Formula, Case, Method, Remark, Energy of the reaction-path end point relative to the neutral dangling bond and NH₃ at infinite separation [eV]
a Ge dangling bond (backed by three Ge) near the interface of SiO2 on Ge(001), "0.7 Å into the Ge from interface 1, total charge 0, reaction: Ge• + NH3 → Ge-NH2 + H", RPBE, "one path at one site in one model; the released atom ends up bonded, not free; the bonds that change differ from those named; the end differs between HSE06 and r2SCAN; not checked against measurements", 1.45